First-principles data

HSE06 run on tetragonal RhAu4 in I4/m, no. 87, (101) face, 10.2 Å film finished: E_vac − EF = 5.27 eV
r2SCAN run on orthorhombic TiCu3 in Pmmn, no. 59, (100) face, 6.4 Å film finished: E_vac − EF = 4.59 eV
r²SCAN+rVV10 run on tetragonal ScNbSi in P4/nmm, no. 129, (100) face, 9.6 Å film finished: E_vac − EF = 3.84 eV
r2SCAN run on hexagonal SrPdSb in P63/mmc, no. 194, (11-20) face, 9.0 Å film finished: E_vac − EF = 4.02 eV
PBEsol run on cubic RhCoZnSn in F-43m, no. 216, (110) face, 4.3 Å film finished: E_vac − EF = 4.60 eV
r²SCAN+SOC run on orthorhombic BaCa2Sn in Cmcm, no. 63, (001) face, 9.0 Å film finished: E_vac − EF = 2.42 eV
PBEsol run on tetragonal ordered Hf0.5Ti0.5B2 in I-4m2, no. 119, (100) face, 8.0 Å film finished: E_vac − EF = 4.67 eV
TASK run on trigonal Zr3VIn2C2 in P3m1, no. 156, (11-20) face, 8.1 Å film finished: E_vac − EF = 2.69 eV